| Compound | Symmetry | System | Theory | Calculated band gap [eV] |
|---|---|---|---|---|
| In2AlSb3 (indium aluminum antimonide) | I-4m2 | (100) surface plane, 6.8 Å slab | rSCAN | 0.32 |
| InBiBr6 (indium bismuth bromide) | - | freestanding sheet | DFT-PBE | 2.82 |